DFT results

When the etch step (*Si)2(*SiH)SiCl + HCl(g) → (*Si)(*SiH)SiCl2 + *SiH (HCl breaking the Si-Si back bond) on Si(100)-(2×1), with one H on each dimer atom (1.18 nm² cell) is calculated with r2SCAN+rVV10, the zero-point correction to the adsorption energy before reaction is 0.04 eV.